Computed values

orthorhombic gallium tantalate (GaTaO4) in Pna2_1, #33; r2SCAN; rms displacement u_rms of O along [100] at T = 298 K 0.072 Å; rms displacement of O along the b axis at 298 K 0.072 Å; root-mean-square displacement of oxygen along the c axis at 298 K 0.069 Å
monoclinic SnSe3 in P2_1/m, #11; r²SCAN+rVV10; rms displacement u_rms of Sn along [100] at T = 298 K 0.122 Å; rms displacement of Sn along the b axis at 298 K 0.117 Å; root-mean-square displacement of tin along the c axis at 298 K 0.141 Å; rms displacement u_rms of Se along [100] at T = 298 K 0.139 Å; rms displacement of Se along the b axis at 298 K 0.144 Å; root-mean-square displacement of selenium along the c axis at 298 K 0.145 Å
orthorhombic BaNiF5 in P2_12_12_1, #19; r²SCAN+U; rms displacement u_rms of F along [100] at T = 298 K 0.119 Å; rms displacement of F along the b axis at 298 K 0.115 Å; root-mean-square displacement of fluorine along the c axis at 298 K 0.110 Å
kyanite-type Al2GeO5 in P-1, #2; r2SCAN; rms displacement u_rms of Al along [100] at T = 298 K 0.057 Å; rms displacement of Al along the b axis at 298 K 0.060 Å; root-mean-square displacement of aluminum along the c axis at 298 K 0.057 Å; rms displacement u_rms of Ge along [100] at T = 298 K 0.052 Å; rms displacement of Ge along the b axis at 298 K 0.054 Å; root-mean-square displacement of germanium along the c axis at 298 K 0.049 Å
rhombohedral BaMn(SeO4)2 in R-3, #148; r²SCAN+U; root-mean-square displacement of oxygen along the c axis at 298 K 0.127 Å; u_rms of O perpendicular to c at 298 K 0.111 Å
triclinic C14H12Co3N2O12 in P-1, #2; r²SCAN+rVV10; rms displacement u_rms of O along [100] at T = 298 K 0.120 Å; rms displacement of O along the b axis at 298 K 0.113 Å; root-mean-square displacement of oxygen along the c axis at 298 K 0.111 Å
BaPb2IF5 in P4/nmm; r2SCAN; root-mean-square displacement of barium along the c axis at 298 K 0.110 Å; u_rms of Ba perpendicular to c at 298 K 0.125 Å; root-mean-square displacement of lead along the c axis at 298 K 0.115 Å; u_rms of Pb perpendicular to c at 298 K 0.108 Å; root-mean-square displacement of iodine along the c axis at 298 K 0.152 Å; u_rms of I perpendicular to c at 298 K 0.135 Å
orthorhombic NbPd2 in Immm, #71; r2SCAN; rms displacement u_rms of Nb along [100] at T = 298 K 0.074 Å; rms displacement of Nb along the b axis at 298 K 0.062 Å; root-mean-square displacement of niobium along the c axis at 298 K 0.064 Å; rms displacement u_rms of Pd along [100] at T = 298 K 0.071 Å; rms displacement of Pd along the b axis at 298 K 0.069 Å; root-mean-square displacement of palladium along the c axis at 298 K 0.066 Å
monoclinic Cu2In2SeS3 in C2, #5; r2SCAN; rms displacement u_rms of Cu along [100] at T = 298 K 0.127 Å; rms displacement of Cu along the b axis at 298 K 0.134 Å; root-mean-square displacement of copper along the c axis at 298 K 0.132 Å; rms displacement u_rms of In along [100] at T = 298 K 0.104 Å; rms displacement of In along the b axis at 298 K 0.105 Å; root-mean-square displacement of indium along the c axis at 298 K 0.106 Å
hexagonal BaCaAs2 in P-6m2, #187; r²SCAN+rVV10; root-mean-square displacement of barium along the c axis at 298 K 0.097 Å; u_rms of Ba perpendicular to c at 298 K 0.101 Å; root-mean-square displacement of calcium along the c axis at 298 K 0.102 Å; u_rms of Ca perpendicular to c at 298 K 0.098 Å; root-mean-square displacement of arsenic along the c axis at 298 K 0.096 Å; u_rms of As perpendicular to c at 298 K 0.105 Å
MgCrO4 in Cmcm; r2SCAN; rms displacement u_rms of O along [100] at T = 298 K 0.091 Å; rms displacement of O along the b axis at 298 K 0.095 Å; root-mean-square displacement of oxygen along the c axis at 298 K 0.096 Å
orthorhombic yttrium oxyorthogermanate (Y2GeO5) in Pnma, #62; r2SCAN; rms displacement u_rms of Y along [100] at T = 298 K 0.066 Å; rms displacement of Y along the b axis at 298 K 0.059 Å; root-mean-square displacement of yttrium along the c axis at 298 K 0.066 Å; rms displacement u_rms of Ge along [100] at T = 298 K 0.057 Å; rms displacement of Ge along the b axis at 298 K 0.062 Å; root-mean-square displacement of germanium along the c axis at 298 K 0.056 Å
rhombohedral Bi2MgHfO6 in R3, #146; r2SCAN; root-mean-square displacement of oxygen along the c axis at 298 K 0.093 Å; u_rms of O perpendicular to c at 298 K 0.094 Å
orthorhombic holmium manganite (HoMnO3) in Pnma, #62; r²SCAN+U; rms displacement u_rms of O along [100] at T = 298 K 0.077 Å; rms displacement of O along the b axis at 298 K 0.075 Å; root-mean-square displacement of oxygen along the c axis at 298 K 0.073 Å
orthorhombic silicon disulfide; r²SCAN+rVV10; rms displacement u_rms of Si along [100] at T = 298 K 0.169 Å; rms displacement of Si along the b axis at 298 K 0.164 Å; root-mean-square displacement of silicon along the c axis at 298 K 0.102 Å; rms displacement u_rms of S along [100] at T = 298 K 0.185 Å; rms displacement of S along the b axis at 298 K 0.182 Å; root-mean-square displacement of sulfur along the c axis at 298 K 0.125 Å
orthorhombic CdCo(AsO4)(OH) in Pnma, #62; r²SCAN+U; rms displacement u_rms of H along [100] at T = 298 K 0.113 Å; rms displacement of H along the b axis at 298 K 0.157 Å; root-mean-square displacement of hydrogen along the c axis at 298 K 0.156 Å; rms displacement u_rms of As along [100] at T = 298 K 0.077 Å; rms displacement of As along the b axis at 298 K 0.078 Å; root-mean-square displacement of arsenic along the c axis at 298 K 0.069 Å